Formula	System	Method	Spin multiplicity of the ground state
gaseous IrCp	name: (cyclopentadienyl)iridium	ωB97M-V//ωB97X-D3(BJ)	3